- amorphous In-Ga-Zn-O (In:Ga:Zn = 2:1:2), O atom (neighbours Ga at 1.83 Å (which has 4 O), Zn at 1.97 Å (3 O), In at 2.13 Å (4 O); 2.75 Å from the defect) at an O vacancy (charge 0; the missing O was bonded to 2 In and 1 Zn; nearest metals In at 1.7 Å, In at 1.9 Å, Zn at 2.0 Å, Zn at 2.9 Å and Ga at 3.6 Å), 1 eV broadening, energies calibrated against the measured ZnO peak: r2SCAN with a full core hole (remark: such values missed their lab check; a learned potential made the glass) oxygen K-edge XAS onset (0.25 Mb cross-section threshold) 531.88 eV, O K-edge XAS centroid (528–548 eV) 538.19 eV, oxygen K-edge absorption peak energy (1st of 3 peaks) 534.6 eV, E_peak (O K-edge XAS, 2nd of 3 peaks) 536.4 eV, O K-edge absorption peak energy (3rd of 3 peaks) 544.7 eV
- amorphous In-Ga-Zn-O (In:Ga:Zn = 2:1:1), O atom (neighbours Ga at 1.83 Å (which has 4 O), Zn at 2.05 Å (4 O), In at 2.10 Å (6 O), Ga at 2.25 Å (5 O)), non-defective cell, melt-quench realization 6, spectrum broadened by 1 eV, photon energies calibrated using the experimental ZnO peak: r2SCAN with a full core hole (remark: such values missed their lab check; a learned potential made the glass) oxygen K-edge XAS onset (0.25 Mb cross-section threshold) 532.32 eV, O K-edge XAS centroid (528–548 eV) 538.53 eV, oxygen K-edge absorption peak energy (1st of 2 peaks) 534.9 eV, E_peak (O K-edge XAS, 2nd of 2 peaks) 538.6 eV
- amorphous In-Ga-Zn-O (In:Ga:Zn = 4:1:1), O atom (of a hydroxyl; neighbours Ga at 2.12 Å (which has 5 O), In at 2.19 Å (6 O), In at 2.29 Å (6 O); H at 0.986 Å; 0.99 Å from the defect) at interstitial H (charge +1; as a hydroxyl; nearest metals Ga at 2.7 Å, Ga at 2.7 Å, In at 2.8 Å, In at 2.8 Å and In at 3.0 Å), 1 eV broadening, energies calibrated against the measured ZnO peak: r2SCAN with a full core hole (remark: such values missed their lab check; a learned potential made the glass) oxygen K-edge XAS onset (0.25 Mb cross-section threshold) 533.35 eV, O K-edge XAS centroid (528–548 eV) 539.62 eV, oxygen K-edge absorption peak energy (1st of 2 peaks) 534.9 eV, E_peak (O K-edge XAS, 2nd of 2 peaks) 539.3 eV
- non-crystalline In₂O₃, O atom (neighbours In at 2.11 Å (which has 6 O), In at 2.11 Å (6 O), In at 2.27 Å (6 O), In at 2.64 Å (6 O)), non-defective cell, melt-quench realization 5, spectrum broadened by 1 eV, photon energies calibrated using the experimental ZnO peak: r2SCAN with half a core hole (remark: such values missed their lab check; a learned potential made the glass) oxygen K-edge XAS onset (0.25 Mb cross-section threshold) 530.99 eV, O K-edge XAS centroid (528–548 eV) 538.07 eV, oxygen K-edge absorption peak energy (1st of 3 peaks) 533.1 eV, E_peak (O K-edge XAS, 2nd of 3 peaks) 535.5 eV, O K-edge absorption peak energy (3rd of 3 peaks) 539.7 eV
- a-InZnO (In:Zn = 2:1), O atom (neighbours In at 2.06 Å (which has 5 O), In at 2.09 Å (5 O), In at 2.13 Å (5 O)), non-defective cell, melt-quench realization 8, spectrum broadened by 1 eV, photon energies calibrated using the experimental ZnO peak: LAK with a full core hole on r2SCAN geometries (remark: such values missed their lab check; a learned potential made the glass) oxygen K-edge XAS onset (0.25 Mb cross-section threshold) 531.44 eV, O K-edge XAS centroid (528–548 eV) 538.00 eV, oxygen K-edge absorption peak energy (1st of 2 peaks) 532.8 eV, E_peak (O K-edge XAS, 2nd of 2 peaks) 534.9 eV
- amorphous In-Ga-Zn-O (In:Ga:Zn = 1:1:2), O atom (neighbours Zn at 1.95 Å (which has 4 O), Zn at 1.99 Å (5 O), Zn at 2.06 Å (5 O), In at 2.16 Å (6 O)), non-defective cell, melt-quench realization 6, spectrum broadened by 1 eV, photon energies calibrated using the experimental ZnO peak: LAK with a full core hole on r2SCAN geometries (remark: such values missed their lab check; a learned potential made the glass) oxygen K-edge XAS onset (0.25 Mb cross-section threshold) 531.79 eV, O K-edge XAS centroid (528–548 eV) 538.85 eV, oxygen K-edge absorption peak energy (1st of 4 peaks) 533.6 eV, E_peak (O K-edge XAS, 2nd of 4 peaks) 538.1 eV, O K-edge absorption peak energy (3rd of 4 peaks) 541.2 eV, O K-edge XAS peak position (4th of 4 peaks) 543.1 eV
- amorphous In-Ga-Zn-O (In:Ga:Zn = 1:3:6), O atom (neighbours Ga at 1.81 Å (which has 4 O), Zn at 1.92 Å (4 O), Zn at 1.97 Å (4 O)), non-defective cell, melt-quench realization 8, spectrum broadened by 1 eV, photon energies calibrated using the experimental ZnO peak: r2SCAN with half a core hole (remark: such values missed their lab check; a learned potential made the glass) oxygen K-edge XAS onset (0.25 Mb cross-section threshold) 532.42 eV, O K-edge XAS centroid (528–548 eV) 538.98 eV, oxygen K-edge absorption peak energy (1st of 3 peaks) 534.3 eV, E_peak (O K-edge XAS, 2nd of 3 peaks) 537.2 eV, O K-edge absorption peak energy (3rd of 3 peaks) 543.8 eV
- a-GaZnO (Ga:Zn = 5:1), O atom (neighbours Ga at 1.80 Å (which has 4 O), Ga at 1.81 Å (4 O); 3.35 Å from the defect) at an O vacancy (charge 0; the missing O was bonded to 3 Ga; nearest metals Ga at 1.5 Å, Ga at 1.7 Å, Ga at 2.4 Å, Ga at 3.1 Å and Ga at 3.4 Å), 1 eV broadening, energies calibrated against the measured ZnO peak: LAK with a full core hole on r2SCAN geometries (remark: such values missed their lab check; a learned potential made the glass) oxygen K-edge XAS onset (0.25 Mb cross-section threshold) 531.86 eV, O K-edge XAS centroid (528–548 eV) 538.17 eV, oxygen K-edge absorption peak energy (1st of 3 peaks) 536.0 eV, E_peak (O K-edge XAS, 2nd of 3 peaks) 538.2 eV, O K-edge absorption peak energy (3rd of 3 peaks) 545.4 eV
- amorphous Ga-Zn oxide (Ga:Zn = 2:1), O atom (neighbours Ga at 1.80 Å (which has 4 O), Ga at 1.87 Å (4 O), Ga at 2.07 Å (5 O)), defect-free, quenched sample 5, rearranged to a lower form, 1 eV broadening, energy scale calibrated to ZnO's measured peak: r2SCAN with half a core hole (remark: such values missed their lab check; a learned potential made the glass) oxygen K-edge XAS onset (0.25 Mb cross-section threshold) 532.42 eV, O K-edge XAS centroid (528–548 eV) 539.18 eV, oxygen K-edge absorption peak energy (1st of 2 peaks) 536.1 eV, E_peak (O K-edge XAS, 2nd of 2 peaks) 539.2 eV
- amorphous In-Zn oxide (In:Zn = 1:2), O atom (neighbours Zn at 2.02 Å (which has 4 O), In at 2.12 Å (5 O), Zn at 2.16 Å (5 O), In at 2.19 Å (4 O); 2.85 Å from the defect) at an O vacancy (charge 0; the missing O was bonded to 2 In and 1 Zn; nearest metals Zn at 1.6 Å, In at 1.7 Å, In at 1.8 Å, In at 3.3 Å and Zn at 3.6 Å), 1 eV broadening, energy scale calibrated to ZnO's measured peak: r2SCAN with a full core hole (remark: such values missed their lab check; a learned potential made the glass) oxygen K-edge XAS onset (0.25 Mb cross-section threshold) 531.16 eV, O K-edge XAS centroid (528–548 eV) 538.39 eV, oxygen K-edge absorption peak energy (1st of 5 peaks) 532.2 eV, E_peak (O K-edge XAS, 2nd of 5 peaks) 534.4 eV, O K-edge absorption peak energy (3rd of 5 peaks) 537.1 eV, O K-edge XAS peak position (4th of 5 peaks) 540.7 eV
- amorphous In-Ga-Zn-O (In:Ga:Zn = 10:1:1), O atom (neighbours In at 2.12 Å (which has 6 O), In at 2.18 Å (6 O), In at 2.20 Å (6 O), In at 2.30 Å (6 O)), non-defective cell, melt-quench realization 7, spectrum broadened by 1 eV, photon energies calibrated using the experimental ZnO peak: LAK with a full core hole on r2SCAN geometries (remark: such values missed their lab check; a learned potential made the glass) oxygen K-edge XAS onset (0.25 Mb cross-section threshold) 531.73 eV, O K-edge XAS centroid (528–548 eV) 538.23 eV, oxygen K-edge absorption peak energy (1st of 3 peaks) 533.4 eV, E_peak (O K-edge XAS, 2nd of 3 peaks) 538.7 eV, O K-edge absorption peak energy (3rd of 3 peaks) 544.5 eV
- amorphous In-Ga oxide (In:Ga = 1:5), O atom (neighbours Ga at 1.81 Å (which has 4 O), In at 2.15 Å (6 O), In at 2.15 Å (6 O)), defect-free, quenched sample 5, 1 eV broadening, energy scale calibrated to ZnO's measured peak: r2SCAN with a full core hole (remark: such values missed their lab check; a learned potential made the glass) oxygen K-edge XAS onset (0.25 Mb cross-section threshold) 532.28 eV, O K-edge XAS centroid (528–548 eV) 538.33 eV, oxygen K-edge absorption peak energy (1st of 3 peaks) 533.6 eV, E_peak (O K-edge XAS, 2nd of 3 peaks) 535.5 eV, O K-edge absorption peak energy (3rd of 3 peaks) 539.7 eV